Computed values

S in place of one Ni atom 2.1 Å below the Al/Ni-terminated NiAl(110) surface by rev-vdW-DF2 → height of S above the clean surface's top atoms -1.61 Å, displacement of S from the lattice site 0.54 Å, distance from S to the nearest Ni 2.45 Å, distance from S to the nearest Al 2.52 Å, Bader charge of S -1.47 e, largest displacement of a host atom 0.42 Å
amorphous oxide of In and Ga in the atomic ratio 1:1, defect-free by LAK on r2SCAN geometries (remark: such values missed their lab check; a learned potential made the glass) → mean size of the quadrupole coupling C_Q of ¹⁷O (mean over 4 quenched samples) 3.92 MHz, mean size of the quadrupole coupling C_Q of ¹⁷O (lowest of 4 quenched samples) 3.77 MHz, mean size of the quadrupole coupling C_Q of ¹⁷O (highest of 4 quenched samples) 4.12 MHz, scatter (1σ) of the mean size of the quadrupole coupling C_Q of ¹⁷O (over 4 quenched samples) 0.15 MHz, mean size of the quadrupole coupling C_Q of ⁷¹Ga (mean over 4 quenched samples) 16.3 MHz, mean size of the quadrupole coupling C_Q of ⁷¹Ga (lowest of 4 quenched samples) 15.3 MHz
amorphous InGaZnO4 quenched at 270 K/ps, O atom (bonded to 2 In and 2 Zn at 2.00 to 2.27 Å), defect-free, quenched sample 3 by r2SCAN with semicore states (remark: such values missed their lab check; a learned potential made the glass; the sign means little, as η is near 1) → quadrupole coupling C_Q of ¹⁷O -2.22 MHz
clean β-Si3N4(0001) surface, surface N atom (bonded to H and 2 Si; 0.3 Å below the adsorbate-free surface's top heavy atom) beside reacted H2O (split into OH (on Si) and H (on N)), coverage 0.67 per nm² by r2SCAN ΔSCF on r2SCAN+rVV10 geometries (remark: its lab check passed, but had no case like this; the surface is metastable, as it has a lower form; other products may be lower) → core-level N 1s binding energy (from the vacuum level of the adsorbate-free surface, calibrated to one measured line) 403.42 eV, core-level N 1s binding-energy shift (relative to the substrate's own line) 0.78 eV, initial-state part of the N 1s shift (relative to the substrate's own line) 0.18 eV, final-state (screening) part of the N 1s shift (relative to the substrate's own line) 0.60 eV
amorphous SiO2 with 4.1 Si-CH3 per nm², etch step (*O)2Si(CH3)2 + HF(g) + H2O(g) → (*O)2SiF(CH3) + CH4(g) + H2O(g) (HF replacing CH3, with H2O as the proton's relay), at the Si that starts bonded to O at 1.64, O at 1.65, C at 1.84 and C at 1.85 Å, whose 1.85 Å bond breaks, 1.45 nm² cell by RPBE//r2SCAN+rVV10 (remark: not checked against measurements; one patch of a glass that a learned potential made; one site of one small amorphous model) → co-adsorption energy of both molecules before reaction (negative if bound) -0.42 eV, reaction energy (from the separated reactants to the separated products, at the best site found) -2.58 eV
hydrogen-passivated silicon (001) 2×1 surface having SB steps without rebonded edge atoms, reaction BCl3(g) + H* → BCl2* + HCl(g) (exchange with a surface group; the two bonds swap partners) at a surface Si atom at a step's edge, 4.73 nm² cell by RPBE//r2SCAN+rVV10 (remark: not checked against measurements) → activation barrier (from the adsorbed state) 2.44 eV, transition-state energy (relative to the separated reactants) 2.65 eV, reverse barrier (from the adsorbed products) 1.50 eV, overall barrier (largest rise from any state to a later one, desorption included) 2.65 eV
gas-phase dissociation Ge(NMe2)2⁻ → Ge(NMe2) + NMe2⁻ by ωB97M-V//ωB97X-D3(BJ) (remark: not checked against measurements) → dissociation energy at 0 K 2.43 eV
thermal ALD of ruthenium on the (0001) face of ruthenium by sequential exposure to Ru(p-cymene)(chd) and NH3, doses: 10 Pa for 2 s then 100 Pa for 10 s, with 5 s purges, chd: 1,3-cyclohexadiene, cymene: p-cymene by a mean-field microkinetic model on optB88-vdW//rev-vdW-DF2 (worse than guessing on published processes) (remark: this model missed its lab check; the model has no sink for the precursor's carbon, so any that stays limits growth; self-limited growth, with solid C favoured) → net Ru growth per cycle (400 °C) 0.24 atoms/nm²
non-crystalline HfO2 with 6.7 surface OH groups per square nanometer, (ethylcyclopentadienyl)(pyrrolyl)ruthenium adsorbed, 1.19 nm² cell by ωB97M-V//r2SCAN+rVV10 (remark: not checked against measurements; one patch of a glass that a learned potential made) → molecular adsorption energy (negative if bound) -2.03 eV
Pd_ML/Mo(110) (pseudomorphic) by r2SCAN+rVV10 (remark: the added element's arrangement is assumed) → work function 4.49 eV
the reaction CHNH* → CNH* + H* on Si-terminated IrSi(011) (axes b < a < c) by rev-vdW-DF2 (remark: not checked against measurements) → reaction energy (each species adsorbed separately) 0.43 eV
unsupported ultrathin film of rutile-phase GeO2 (P42/mnm) consisting of 6 cation planes parallel to (101), bare by r2SCAN+rVV10 (remark: not checked against measurements) → mean cation Bader charge in cation layer 1 (counted from the surface, mean of both faces) 2.45 e, mean cation Bader charge in cation layer 2 (counted from the surface, mean of both faces) 2.59 e, mean cation Bader charge in cation layer 3 (counted from the surface, mean of both faces) 2.59 e
wz-Al0.75Sc0.25N with a cation-site B concentration of 4.17%, stress-free, one quasi-random Al34Sc12B2N48 cell by DFT-HSE06 (remark: not checked against measurements) → lattice constant a 3.201 Å, lattice constant c 4.956 Å
bare monoclinic ZrO2(-111), surface O atom (bonded to H and 2 Zr; 0.1 Å above the adsorbate-free surface's top heavy atom) beside reacted acetylacetone (enol) (split into C5H7O2 (on Zr) and H (on O)), coverage 0.75 per nm² by r2SCAN+rVV10 (remark: other products may be lower) → bond length O-H 0.97 Å, shortest bond length O-Zr 2.18 Å, longest bond length O-Zr 2.22 Å
vapor-phase conversion of SnCl4 and CH3 into SnCl3 and CH3Cl by an abstraction mechanism by transition-state theory with Eckart tunneling on PW6B95-D3(BJ)//ωB97X-D3(BJ) → log10 of the rate constant in cm³ molecule⁻¹ s⁻¹ (100 °C, high-pressure limit) -16.4, log10 of the rate constant in cm³ molecule⁻¹ s⁻¹ (200 °C, high-pressure limit) -15.6, log10 of the rate constant in cm³ molecule⁻¹ s⁻¹ (300 °C, high-pressure limit) -15.0, log10 of the rate constant in cm³ molecule⁻¹ s⁻¹ (400 °C, high-pressure limit) -14.6
Co(0001) (clean surface), H2 adsorbed, 0.84 nm² cell by r2SCAN+rVV10 → change in the cell's dipole moment on adsorption (positive if its positive end points outward) 0.15 e Å, change in work function on adsorption -0.30 eV, zero-point correction to the adsorption energy 0.08 eV, harmonic entropy of adsorption (250 °C, 1 bar) -98 J/(mol K)
atomic O adsorbed on 4H-SiC(0001), with one H on each top Si atom, coverage 1.02 per nm² by RPBE-D3//r2SCAN+rVV10 (remark: not checked against measurements; at best metastable, as a reacted form is lower in r2SCAN+rVV10; a bond of the surface opens) → adsorption energy (negative if bound) -3.03 eV, adsorption energy (against half a free O2 molecule) -0.14 eV
Cu(100)-supported Sn4 cluster, lowest form found, unreacted with the surface by r2SCAN+rVV10 (remark: this method missed its lab check) → binding energy per atom against isolated adatoms (positive if bound) 0.16 eV, energy to detach one atom as an isolated adatom 0.27 eV, binding energy per atom against free atoms (positive if bound) 4.18 eV, energy to split into adsorbed clusters of 2 and 2 atoms 0.37 eV
gas-phase DEA reaction Si(CF3)F + e⁻ → Si(CF3)⁻ + F by PBE0-D3(BJ)//ωB97X-D3(BJ) (remark: not checked against measurements) → thermochemical threshold energy at 0 K 4.10 eV
tetragonal (P42/nmc) Hf0.5Zr0.5O2 with Y on 3.12% of the cation sites, Sc on 3.12% of the cation sites and compensating vacancies on 1.56% of the O sites, stress-free, one quasi-random Hf15Zr15YScO63 cell by r2SCAN+rVV10 (remark: not checked against measurements) → mean optical permittivity 4.89
ruthenium at the coincidence-lattice interface of molybdenum (110) with the titanium-terminated (111) face of TiN, one solute atom per 0.98 nm², matched at 14:13 surface cells, rotated by 0.8°, TiN strained by 0.2% and -2.7% by RPBE (remark: the same calculation in r2SCAN missed its lab check; an idealized interface, with no sites tried inside the TiN) → Rice-Wang change in the work of separation per solute atom (negative if embrittling) (solute on the TiN fracture surface) 0.03 eV
gaseous Ru(OMe)3, name: trimethoxoruthenium by PBE0-D3(BJ)//ωB97X-D3(BJ) (remark: not checked against measurements) → vertical ionization energy 7.76 eV, adiabatic ionization energy 7.49 eV, vertical electron affinity 0.69 eV
bare, distorted (100) surface of cubic TaN, O atom (bonded to C; one of 2 alike) of intact adsorbed Mo(CO)6, coverage 0.65 per nm² by r2SCAN ΔSCF on r2SCAN+rVV10 geometries (remark: not checked against measurements; the thin slab distorts; the surface is metastable, as it has a lower form; the slab is probably too thin, so it may be 0.4 eV off; a charge-transfer final state, so the main line may lie higher) → core-level O 1s binding-energy shift (relative to O bonded to C in gaseous hexacarbonylmolybdenum, after adding the adsorbate-free surface's work function) -3.58 eV, final-state (screening) part of the O 1s shift (relative to O bonded to C in gaseous hexacarbonylmolybdenum, after adding the adsorbate-free surface's work function) -2.22 eV
the gas-phase dissociative ionization e⁻ + CH2FCN → CH2CN⁺ + F + 2 e⁻, parent molecule: fluoroacetonitrile by r2SCAN-D4//ωB97X-D3(BJ) → thermochemical threshold energy at 0 K 14.39 eV